Simulation summary

## tetragonal (P42/nmc) Hf0.5Zr0.5O2 with Si on 6.25% of the cation sites, clamped to the polar phase's (111) plane at -2% biaxial strain, in its own lowest orientation, one quasi-random Hf15Zr15Si2O64 cell
LDA results
remark: not checked against measurements; the tetragonal cell is distorted, and is tetragonal only on average
mean high-frequency relative permittivity: 5.19

## gas-phase reaction CH3C(NH)NH2 → CH3CN + NH3
transition-state theory on ωB97M(2)//PBE0-D3(BJ) with Lindemann falloff results
remark: the same calculation in ωB97M-V missed its lab check on main-group rates
log₁₀ of the unimolecular rate constant k_uni (s⁻¹) at 300 °C in 100 Pa of N2: -11.2

## Rh_n (n = 4) on an α-cristobalite SiO2(101) slab carrying 4.9 surface Si-CH3 units per nm², most favorable adsorption geometry found, cluster unreacted with the surface
r2SCAN+rVV10 results
remark: this method missed its lab check; an atom lies within the surface; rests on an intact structure that is metastable against reacting with the surface
binding energy per atom relative to isolated adatoms (positive = bound): 1.24 eV
detachment energy of one atom to an isolated adatom: 2.63 eV

## elementary step CH3CCHCCH2* → CH2CCHCCH2* + H* at the Al/Ni-terminated (110) surface of NiAl
harmonic transition-state theory on rev-vdW-DF2 results
remark: this method missed its lab check on barriers
log10(kf/s⁻¹) at 200 °C: 6.6
log10(kf/s⁻¹) at 300 °C: 7.7
log10(kf/s⁻¹) at 400 °C: 8.5
log10(k_rev/s⁻¹) at 300 °C, per site at unit coverages: 8.2

## amorphous gallium zinc oxide with an atomic Ga:Zn ratio of 2:1, Ga atom (neighbours O at 1.87, 1.90, 1.94 and 2.08 Å; H at 1.69 Å; nearest metal Ga at 2.85 Å; 1.69 Å from the defect) at interstitial H (charge -1; as H on metal; nearest metals Ga at 1.7 Å, Ga at 1.8 Å, Ga at 3.2 Å, Ga at 3.3 Å and Ga at 3.6 Å)
LAK ΔSCF on r2SCAN geometries results
remark: not checked against measurements; a learned potential made the glass; usually not the lowest form at this charge; includes a lasting rearrangement of the glass; without the cell's charged background, about 0.2 eV higher per unit of positive charge
EB(Ga 2p) − ⟨EB(Ga 2p, defect-free film)⟩: -0.21 eV

## neutral complex [RuO3(OH)(H2O)] in water, trigonal bipyramidal, doublet
B3LYP-D4/C-PCM with no outer waters results
shortest bond length from Ru to oxo: 1.691 Å
longest bond length from Ru to oxo: 1.733 Å
Ru–O(hydroxo) bond length: 1.889 Å
Ru–OH2 bond length: 2.287 Å

## CdTe (space group F-43m), Al on Cd's site at the intrinsic stacking fault on (111), charge +1
HSE06 on r2SCAN geometries results
remark: not checked against measurements
dopant segregation energy at the site closest to the fault plane, taken from the side of the polar fault with the lower dopant energy, negative values meaning segregation is favored: 0.012 eV
dopant segregation energy at the most favorable site near the fault, taken from the side of the polar fault with the lower dopant energy, negative values meaning segregation is favored: -0.001 eV

## gas-phase reaction ZnMe(CH2SiMe3) → ZnMe + CH2SiMe3
a collision-limit estimate on r2SCAN-D4//PBE0-D3(BJ) results
remark: not checked against measurements
upper bound on log10(k∞/s⁻¹) at 200 °C: -13.2
upper bound on log10(k∞/s⁻¹) at 300 °C: -7.6
upper bound on log10(k∞/s⁻¹) at 400 °C: -3.6